PBE+D4 predicts that ordered AlSe₀.₅S₀.₅ (P6̄m2, no. 187) has an elastic tensor component C13 of 11.11 GPa, an elastic tensor component C33 of 41.60 GPa and an elastic tensor component C44 of 10.45 GPa.
r²SCAN predicts that AgAl (R-3m) has an elastic tensor component C13 of 63.58 GPa, an elastic tensor component C33 of 202.0 GPa, an elastic tensor component C44 of 31.33 GPa, a Voigt-Reuss-Hill Poisson ratio ν_VRH of 0.373, a longitudinal acoustic velocity (polycrystalline average) of 4.527 km/s and a polycrystalline transverse sound velocity of 2.035 km/s.